Calculated properties

Si3Ti5 [P63/mcm, No. 193], vacancy-mediated migration of Mg, occupying the Ti lattice site, associated with a missing Ti atom by r²SCAN (remark: a structure wasn't relaxed in its final electronic state) -> m_Mg at the TS 0 μB, V_rel (saddle point) 5.8 Å^3, shortest Mg-Si interatomic distance at the saddle point 2.56 angstrom, shortest Mg-Ti interatomic distance at the saddle point 2.77 angstrom